Computed values

zinc-blende GaSb (F-43m), Ti on Ga's site, net spin 1 μB at charge 0 and 2 μB at charge -1 by DFT-HSE06 (remark: such values missed their lab check) -> lattice relaxation energy in charge state 0, starting from the relaxed structure of charge state -1 0.06 eV, Huang–Rhys factor in charge state 0, starting from the geometry of charge state -1 3.9, effective phonon energy at charge 0, 0/-1 configuration coordinate 13 meV, lattice relaxation energy in charge state -1, starting from the relaxed structure of charge state 0 0.06 eV, Huang–Rhys factor in charge state -1, starting from the geometry of charge state 0 3.8, effective phonon energy at charge -1, 0/-1 configuration coordinate 14 meV
diamond cubic Si (Fd-3m, #227), substitutional Pd dopant by DD-RSH-CAM (remark: unreliable, as a larger cell changes the relaxation energy greatly) -> Franck-Condon shift dFC for capture of an electron by a center of charge +1 0.20 eV, avg. phonon energy (e⁻ capture at q = +1) 31 meV
Ge4SeS3 (P-1, #2), C-on-Ge substitution, ordered alloy, Wyckoff 2i, site coordination 2 S + 1 Se, d_avg = 2.47 Å by r2SCAN+rVV10 with HSE06 band edges (remark: a charge may not be stable; unreliable, as a larger cell changes the relaxation energy greatly) -> Franck-Condon shift dFC for capture of an electron by a center of charge +1 0.21 eV, avg. phonon energy (e⁻ capture at q = +1) 27 meV
monoclinic HfO2, O-site vacancy neighboring a C-on-O substitution, at O sites with 3 Hf neighbors (average 2.08 Å) and 3 Hf neighbors (average 2.08 Å), spin moment 1 μB in the +3 charge state and 0 μB in the +2 charge state, with the +2 charge state in a metastable structure by HISS (remark: it has rearranged away from the named sites; one charge is never the lowest (negative U); such values missed their lab check) -> lattice relaxation energy in charge state +3, starting from the relaxed structure of charge state +2 1.38 eV, Huang–Rhys factor in charge state +3, starting from the geometry of charge state +2 46, effective phonon energy at charge +3, +3/+2 configuration coordinate 26 meV, lattice relaxation energy in charge state +2, starting from the relaxed structure of charge state +3 1.14 eV, Huang–Rhys factor in charge state +2, starting from the geometry of charge state +3 39, effective phonon energy at charge +2, +3/+2 configuration coordinate 24 meV
monoclinic ZrO2 (P21/c, #14), As-on-Zr substitution, total magnetization (μB): 1 for q = -2, 0 for q = -3 by DFT-r2SCAN (remark: one charge is never the lowest (negative U); the same atoms are lower as another defect; such values missed their lab check) -> lattice relaxation energy in charge state -2, starting from the relaxed structure of charge state -3 1.05 eV, Huang–Rhys factor in charge state -2, starting from the geometry of charge state -3 34, effective phonon energy at charge -2, -2/-3 configuration coordinate 25 meV, effective phonon energy at charge -3, -2/-3 configuration coordinate 29 meV
bixbyite In2O3 (Ia-3, #206), H interstitial neighboring a N-on-O substitution, spin-polarized, total moment 1 μB at charge state +3 and 0 μB at charge state +2, not the lowest-energy structure but a metastable one at charge state +3 by DFT-r2SCAN (remark: it has rearranged away from the named sites; one charge is never the lowest (negative U); the pair isn't bound at some charges; one charge would lose its carrier to a band; such values missed their lab check) -> lattice relaxation energy in charge state +2, starting from the relaxed structure of charge state +3 1.21 eV
wurtzite ZnO, Re-on-Zn substitution, total magnetization (μB): 1 for q = +4, 2 for q = +3 by DFT-r2SCAN (remark: an unsure charge correction; one charge would lose its carrier to a band; from an extrapolated curve; such values missed their lab check) -> lattice relaxation energy in charge state +4, starting from the relaxed structure of charge state +3 0.73 eV, Huang–Rhys factor in charge state +4, starting from the geometry of charge state +3 25
α-quartz GeO2 (P3121), vacancy of Ge, net spin 0 μB at charge -2 and 1 μB at charge -3, in a metastable form at charge -2 by HISS (remark: a lower electronic state was found; one charge is never the lowest (negative U); an unsure charge correction; such values missed their lab check) -> lattice relaxation energy in charge state -2, starting from the relaxed structure of charge state -3 5.53 eV
beta-Ga2O3 (C2/m), Ca on Ga's site next to a vacancy of O, on the Ga site with 6 O neighbours at a mean 2.00 Å and the O site with 3 Ga neighbours at a mean 1.87 Å, net spin 1 μB at charge 0 and 0 μB at charge -1, in a metastable form at charge 0 by HISS (remark: one charge is never the lowest (negative U); such values missed their lab check) -> lattice relaxation energy in charge state 0, starting from the relaxed structure of charge state -1 1.49 eV, Huang–Rhys factor in charge state 0, starting from the geometry of charge state -1 53, effective phonon energy at charge 0, 0/-1 configuration coordinate 24 meV, lattice relaxation energy in charge state -1, starting from the relaxed structure of charge state 0 1.66 eV, Huang–Rhys factor in charge state -1, starting from the geometry of charge state 0 47, effective phonon energy at charge -1, 0/-1 configuration coordinate 31 meV
α-Al2O3 (R-3c), C on O's site next to a vacancy of O, net spin 1 μB at charge -1 and 0 μB at charge -2, in a metastable form at charge -1 by HISS (remark: such values missed their lab check) -> lattice relaxation energy in charge state -1, starting from the relaxed structure of charge state -2 1.41 eV, Huang–Rhys factor in charge state -1, starting from the geometry of charge state -2 22, effective phonon energy at charge -1, -1/-2 configuration coordinate 54 meV, lattice relaxation energy in charge state -2, starting from the relaxed structure of charge state -1 1.50 eV, Huang–Rhys factor in charge state -2, starting from the geometry of charge state -1 23, effective phonon energy at charge -2, -1/-2 configuration coordinate 58 meV
rock-salt MgO, Tc-on-Mg substitution, total magnetization (μB): 2 for q = +3, 3 for q = +2 by DFT-r2SCAN (remark: one charge would lose its carrier to a band; from an extrapolated curve; such values missed their lab check) -> lattice relaxation energy in charge state +3, starting from the relaxed structure of charge state +2 0.94 eV, Huang–Rhys factor in charge state +3, starting from the geometry of charge state +2 12
In3AlAs4 (P-43m, #215), Pt-on-In substitution, ordered alloy by DFT-HSE06 (remark: unreliable, as a larger cell changes the relaxation energy greatly) -> E_rel (h⁺ capture at q = -1) 0.21 eV, average phonon energy ⟨ħω⟩ for hole trapping at a defect of charge -1 19 meV
ZrSiO4 (I41/amd), vacancy of Si, net spin 1 μB at charge -3 and 0 μB at charge -4 by HISS (remark: one charge is never the lowest (negative U); such values missed their lab check) -> lattice relaxation energy in charge state -3, starting from the relaxed structure of charge state -4 1.80 eV, Huang–Rhys factor in charge state -3, starting from the geometry of charge state -4 46, effective phonon energy at charge -3, -3/-4 configuration coordinate 35 meV, lattice relaxation energy in charge state -4, starting from the relaxed structure of charge state -3 1.82 eV, Huang–Rhys factor in charge state -4, starting from the geometry of charge state -3 45, effective phonon energy at charge -4, -3/-4 configuration coordinate 36 meV
α-quartz SiO2 (P3221, #154), As-on-Si substitution neighboring an Al-on-Si substitution, total magnetization (μB): 0 for q = 0, 1 for q = -1 by DD-r2SCAN (remark: one charge is never the lowest (negative U); such values missed their lab check) -> lattice relaxation energy in charge state 0, starting from the relaxed structure of charge state -1 3.22 eV, Huang–Rhys factor in charge state 0, starting from the geometry of charge state -1 88, effective phonon energy at charge 0, 0/-1 configuration coordinate 34 meV, lattice relaxation energy in charge state -1, starting from the relaxed structure of charge state 0 2.86 eV, Huang–Rhys factor in charge state -1, starting from the geometry of charge state 0 69, effective phonon energy at charge -1, 0/-1 configuration coordinate 38 meV
cubic GaP, Pd-on-Ga substitution, total magnetization (μB): 2 for q = +1, 3 for q = 0 by DD-r2SCAN (remark: the spin is unsure; such values missed their lab check) -> lattice relaxation energy in charge state +1, starting from the relaxed structure of charge state 0 0.09 eV, Huang–Rhys factor in charge state +1, starting from the geometry of charge state 0 4.1, effective phonon energy at charge +1, +1/0 configuration coordinate 17 meV, lattice relaxation energy in charge state 0, starting from the relaxed structure of charge state +1 0.10 eV, Huang–Rhys factor in charge state 0, starting from the geometry of charge state +1 4.6, effective phonon energy at charge 0, +1/0 configuration coordinate 19 meV
4H-SiC (P63mc, #186), Cl-on-C substitution neighboring an As-on-Si substitution, on the C h site and the Si h site, net spin polarization 0 μB in the 0 charge state and 1 μB in the -1 charge state by DFT-HSE06 (remark: depends on the cell's size; such values missed their lab check) -> lattice relaxation energy in charge state 0, starting from the relaxed structure of charge state -1 0.63 eV, Huang–Rhys factor in charge state 0, starting from the geometry of charge state -1 11, effective phonon energy at charge 0, 0/-1 configuration coordinate 53 meV, lattice relaxation energy in charge state -1, starting from the relaxed structure of charge state 0 0.41 eV, Huang–Rhys factor in charge state -1, starting from the geometry of charge state 0 7.9, effective phonon energy at charge -1, 0/-1 configuration coordinate 45 meV
rutile TiO2 (P42/mnm, #136), Os-on-Ti substitution, total magnetization (μB): 2 for q = 0, 1 for q = -1 by HISS (remark: depends on the cell's size; such values missed their lab check) -> lattice relaxation energy in charge state 0, starting from the relaxed structure of charge state -1 0.78 eV, Huang–Rhys factor in charge state 0, starting from the geometry of charge state -1 13, effective phonon energy at charge 0, 0/-1 configuration coordinate 53 meV, lattice relaxation energy in charge state -1, starting from the relaxed structure of charge state 0 0.74 eV, Huang–Rhys factor in charge state -1, starting from the geometry of charge state 0 12, effective phonon energy at charge -1, 0/-1 configuration coordinate 52 meV
cubic Y2O3 (Ia-3), interstitial O, net spin 0 μB at charge 0 and 1 μB at charge -1, in a metastable form at charge 0 by DFT-r2SCAN (remark: one charge is never the lowest (negative U); from an extrapolated curve; such values missed their lab check) -> lattice relaxation energy in charge state 0, starting from the relaxed structure of charge state -1 1.79 eV, lattice relaxation energy in charge state -1, starting from the relaxed structure of charge state 0 4.24 eV
AlSb (F-43m, #216), Ba-on-Al substitution by DFT-HSE06 (remark: unreliable, as a larger cell changes the relaxation energy greatly; not checked against measurements) -> Franck-Condon shift dFC for capture of an electron by a center of charge 0 0.32 eV, avg. phonon energy (e⁻ capture at q = 0) 18 meV
sinoite (Si2N2O), Ti-on-Si substitution, total magnetization (μB): 1 for q = -1, 2 for q = -2 by DD-r2SCAN (remark: one charge is never the lowest (negative U); such values missed their lab check) -> lattice relaxation energy in charge state -1, starting from the relaxed structure of charge state -2 1.00 eV, Huang–Rhys factor in charge state -1, starting from the geometry of charge state -2 17, effective phonon energy at charge -1, -1/-2 configuration coordinate 49 meV, lattice relaxation energy in charge state -2, starting from the relaxed structure of charge state -1 0.93 eV, Huang–Rhys factor in charge state -2, starting from the geometry of charge state -1 17, effective phonon energy at charge -2, -1/-2 configuration coordinate 44 meV
HfZrO4 (Pc), C on O's site, on the O site with 2 Hf + 2 Zr neighbours at a mean 2.19 Å, net spin 0 μB at charge +2 and 1 μB at charge +1, in a metastable form at charge +2 by DD-r2SCAN (remark: one charge is never the lowest (negative U); such values missed their lab check) -> lattice relaxation energy in charge state +2, starting from the relaxed structure of charge state +1 1.39 eV, Huang–Rhys factor in charge state +2, starting from the geometry of charge state +1 39, effective phonon energy at charge +2, +2/+1 configuration coordinate 31 meV, lattice relaxation energy in charge state +1, starting from the relaxed structure of charge state +2 1.42 eV, Huang–Rhys factor in charge state +1, starting from the geometry of charge state +2 39, effective phonon energy at charge +1, +2/+1 configuration coordinate 32 meV
hexagonal La2O3, N-on-O substitution, total magnetization (μB): 2 for q = +3, 1 for q = +2 by HISS (remark: one charge is never the lowest (negative U); such values missed their lab check) -> lattice relaxation energy in charge state +3, starting from the relaxed structure of charge state +2 1.45 eV, Huang–Rhys factor in charge state +3, starting from the geometry of charge state +2 53, effective phonon energy at charge +3, +3/+2 configuration coordinate 24 meV, lattice relaxation energy in charge state +2, starting from the relaxed structure of charge state +3 1.38 eV, Huang–Rhys factor in charge state +2, starting from the geometry of charge state +3 55, effective phonon energy at charge +2, +3/+2 configuration coordinate 22 meV
ZB GaAs, Ga-site vacancy neighboring a Be-on-Ga substitution, spin-polarized, total moment 3 μB at charge state -1 and 2 μB at charge state -2, not the lowest-energy structure but a metastable one at charge state -1 by DFT-r2SCAN (remark: the spin is unsure; the pair isn't bound at some charges; from an extrapolated curve; such values missed their lab check) -> lattice relaxation energy in charge state -1, starting from the relaxed structure of charge state -2 0.10 eV, Huang–Rhys factor in charge state -1, starting from the geometry of charge state -2 8.0
InGaZnO4 (P2/m, #10), Sn-on-In substitution neighboring a Li-on-Zn substitution, cation-ordered model, 6-fold O-coordinated In site, mean neighbour distance 2.19 Å, spin moment 1 μB at charge +1 and 0 μB at charge 0, higher-energy local minimum at charge +1 by HISS (remark: the pair isn't bound at some charges; from an extrapolated curve; such values missed their lab check) -> lattice relaxation energy in charge state +1, starting from the relaxed structure of charge state 0 1.18 eV, Huang–Rhys factor in charge state +1, starting from the geometry of charge state 0 34